Calculations on MoRu4Al3 [Cmmm] (Cmmm order with 42% unlike pairs) with SCAN+rVV10 yield a N(E) within ~0.4 eV of EF of 0.317 states/eV per atom. Calculations on PbRuO3 [P63/mmc] (on the lattice of BaRuO3) with PBEsol yield a N(E) within ~0.4 eV of EF of 0.603 states/eV per atom, a spin polarization P close to the Fermi level of -7.04 % and a maximum local spin moment of 1.020 μB. Calculations on monoclinic Sc8B2N2Se3S [C2/m, monoclinic] (lattice parameters set to Sc8C2N2Se3S values) with PBEsol yield a N(E) within ~0.4 eV of EF of 0.243 states/eV per atom. With PBEsol, we obtain for monoclinic VFe5S8 [Pm, monoclinic] a N(E) within ~0.4 eV of EF of 0.728 states/eV per atom. Calculations on orthorhombic GeSi4C7 [Amm2, orthorhombic] with r2SCAN yield a N(E) within ~0.4 eV of EF of 0.191 states/eV per atom. With vdW-DF-cx, we obtain for trigonal SnTi3Se6Te2 [P3m1, trigonal] (pressurized to 4.5 GPa) a N(E) within ~0.4 eV of EF of 0.479 states/eV per atom. Calculations on Nb4CuTe8 [F-43m] with HSE06 yield a N(E) within ~0.4 eV of EF of 0.679 states/eV per atom. With HSE06, we obtain for cubic plutonium dodecaboride [Fm-3m, cubic] (uniaxially strained by +1% along [001]) a N(E) within ~0.4 eV of EF of 0.103 states/eV per atom, a spin polarization P close to the Fermi level of 14.58 % and a maximum local spin moment of 4.302 μB.